We ran LAK on r²SCAN geometries on an O atom (bonded to 2 In, 1 Ga and 1 Zn; to 3 In and 1 Ga without the defect; 2.16 Å from the defect) at an O vacancy with one H 3.6 Å away (charge -1; as H on metal; the missing O was bonded to 3 In and 1 Ga; the metals nearest to the vacant site are Zn at 1.5 Å, Ga at 1.6 Å, In at 2.5 Å, Zn at 2.8 Å and Zn at 3.5 Å) in amorphous In-Ga-Zn-O (In:Ga:Zn = 3:1:2) (remark: such values missed their lab check; a learned potential made the glass; it may ionize in a larger cell; metals trap two of the electrons, and in HSE06 such forms are almost never as stable as charge +1) and found that its NQCC C_Q for ¹⁷O is 3.41 MHz. We ran HSE06 on r²SCAN geometries on an O atom (bonded to 3 Zn at 1.87 to 1.92 Å) in amorphous In-Ga-Zn-O (In:Ga:Zn = 1:3:6) (pristine structure from quench run 7) (remark: such values missed their lab check; a learned potential made the glass; the sign means little, as η is near 1) and found that its NQCC C_Q for ¹⁷O is -2.16 MHz. We ran HSE06 on r²SCAN geometries on an O atom (bonded to 2 In and 2 Zn; 3.83 Å from the defect) at an O vacancy (charge +2; the missing O was bonded to 4 Zn; nearest metals Zn at 1.9 Å, Zn at 2.1 Å, Zn at 2.4 Å, Zn at 2.9 Å and Zn at 2.9 Å) in a-In-Zn-O (cation ratio In:Zn = 1:3) (remark: such values missed their lab check; a learned potential made the glass) and found that its NQCC C_Q for ¹⁷O is -3.61 MHz. When an O atom (bonded to 2 In and 1 Ga; 3.37 Å from the defect) at an O vacancy holding two H (charge 0; as two H on metals; the missing O was bonded to 1 In, 1 Ga and 1 Zn; nearest metals Ga at 1.8 Å, Zn at 1.9 Å, In at 2.2 Å, Ga at 3.2 Å and Ga at 3.5 Å) in amorphous In-Ga-Zn-O (In:Ga:Zn = 3:2:1) is calculated with r²SCAN (remark: such values missed their lab check; a learned potential made the glass), the NQCC C_Q for ¹⁷O is 4.65 MHz and the electric field gradient asymmetry parameter is 0.32. We ran r²SCAN on an O atom (bonded to 2 In and 1 Ga at 1.88 to 2.14 Å) in amorphous In-Ga-Zn oxide (In:Ga:Zn = 2:3:1) (defect-free, quenched sample 4) (remark: such values missed their lab check; a learned potential made the glass) and found that its NQCC C_Q for ¹⁷O is 6.24 MHz and its electric field gradient asymmetry parameter is 0.34. When an O atom (bonded to 2 In, 1 Ga and 1 Zn; 2.89 Å from the defect) at an O vacancy holding one H (charge -1; as H on metal; the missing O was bonded to 3 In and 1 Zn; nearest metals In at 1.8 Å, In at 2.1 Å, Zn at 2.2 Å, In at 2.3 Å and Ga at 3.2 Å) in amorphous In-Ga-Zn-O (In:Ga:Zn = 2:1:1) is calculated with HSE06 on r²SCAN geometries (remark: such values missed their lab check; a learned potential made the glass; it may ionize in a larger cell; metals trap two of the electrons, and in HSE06 such forms are almost never as stable as charge +1), the NQCC C_Q for ¹⁷O is 3.16 MHz. We ran LAK on r²SCAN geometries on an O atom (bonded to 3 Ga; 3.70 Å from the defect) at interstitial H (charge +1; as a hydroxyl; nearest metals Ga at 2.4 Å, Zn at 2.5 Å, Ga at 3.0 Å, Ga at 3.1 Å and Ga at 3.2 Å) in a-Ga-Zn-O (cation ratio Ga:Zn = 5:1) (remark: such values missed their lab check; a learned potential made the glass) and found that its NQCC C_Q for ¹⁷O is 5.92 MHz. We ran r²SCAN on an O atom (bonded to 1 In and 3 Zn; 2.79 Å from the defect) at interstitial H (charge -1; as H on metal; nearest metals Zn at 1.7 Å, In at 2.0 Å, Zn at 2.8 Å, In at 3.3 Å and Zn at 3.4 Å) in amorphous In-Ga-Zn-O (In:Ga:Zn = 1:1:4) (remark: such values missed their lab check; a learned potential made the glass; usually not the lowest form at this charge; the sign means little, as η is near 1) and found that its NQCC C_Q for ¹⁷O is 1.85 MHz and its electric field gradient asymmetry parameter is 0.99. We ran HSE06 on r²SCAN geometries on an O atom (bonded to 2 In, 1 Ga and 1 Zn; 2.90 Å from the defect) at interstitial H (charge -1; as H on metal; nearest metals Zn at 1.6 Å, In at 1.9 Å, Zn at 2.5 Å, Ga at 3.5 Å and Ga at 3.5 Å) in amorphous InGaZnO4 (remark: such values missed their lab check; a learned potential made the glass; usually not the lowest form at this charge) and found that its NQCC C_Q for ¹⁷O is 1.81 MHz. When an O atom (bonded to 1 Ga and 2 Zn; 3.07 Å from the defect) at interstitial H (charge +1; as a hydroxyl; nearest metals Ga at 2.3 Å, Zn at 2.4 Å, Zn at 2.4 Å, Ga at 2.7 Å and Zn at 2.7 Å) in amorphous In-Ga-Zn-O (In:Ga:Zn = 1:3:2) is calculated with HSE06 on r²SCAN geometries (remark: such values missed their lab check; a learned potential made the glass; the sign means little, as η is near 1), the NQCC C_Q for ¹⁷O is 3.20 MHz. When an O atom (bonded to 2 In and 1 Ga at 1.83 to 2.23 Å) in a-In-Ga-O (cation ratio In:Ga = 2:1) (pristine structure from quench run 7) is calculated with r²SCAN (remark: such values missed their lab check; a learned potential made the glass), the NQCC C_Q for ¹⁷O is 5.32 MHz and the electric field gradient asymmetry parameter is 0.35. We ran HSE06 on r²SCAN geometries on an O atom (neighbours Ga at 1.83 Å (which has 4 O), Ga at 1.99 Å (5 O), Zn at 2.09 Å (4 O); 3.23 Å from the defect) at an O vacancy (charge 0; the missing O was bonded to 2 Ga and 1 Zn; nearest metals Zn at 1.3 Å, Ga at 1.5 Å, Ga at 2.9 Å, Ga at 3.2 Å and Ga at 3.3 Å) in amorphous In-Ga-Zn-O (In:Ga:Zn = 1:4:1) (remark: such values missed their lab check; a learned potential made the glass) and found that its NQCC C_Q for ¹⁷O is 3.80 MHz and its electric field gradient asymmetry parameter is 0.85.